Compound & Symmetry & Functional & Calculated band gap with spin-orbit coupling [eV] \\
\hline
Ca5Pt3 & #193 & r²SCAN & 0.00 \\
HfVB4 & #191 & r²SCAN & 0.00 \\